Computed values

[r2SCAN meta-GGA] Zn-doped 3C-SiC (F-43m, 7.6×10²⁰ cm⁻³, 1.56% of C sites substituted), periodic neutral impurities, r2SCAN lattice of the undoped host, spin-orbit coupling neglected (remark: not checked against measurements): calculated mean energy of the minority-spin Zn p level in the gap (above the valence band edge) = 1.80 eV, calculated bottom of the minority-spin Zn p level in the gap (above the valence band edge) = 1.55 eV, calculated top of the minority-spin Zn p level in the gap (above the valence band edge) = 2.07 eV, filling of the minority-spin Zn p level in the gap = 52 %, share on Zn of the minority-spin Zn p level in the gap = 28 %